Simulation summary

r²SCAN+rVV10 gives polar Pca2₁ HfO2 containing Be on 3.12% of cation sites together with compensating O-site vacancies on 1.56% of O sites (coherent with the (111) plane of the polar phase at +2% biaxial strain, in its own most stable orientation, one SQS supercell (Hf31BeO63)) a Be effective coordination number of 3.0, an average bond length of Be of 1.562 angstrom, a Hf effective coordination number of 6.5, an average bond length of Hf of 2.132 angstrom, an O effective coordination number of 3.2 and an average bond length of O of 2.108 angstrom.